DFT results

crystal; system; method; remark; ΔE per O added as peroxide (from bare film + O2, ΔE < 0 favourable) [eV]
slab model of the orthorhombic Pca21 HfO2 (010) surface (free-standing, 6 cation layers); polar axis along c, each face with 1 extra O in peroxide form per 26 Å² surface cell; LDA on r²SCAN+rVV10 geometries; "not checked against measurements; the bare film is only metastable"; -0.054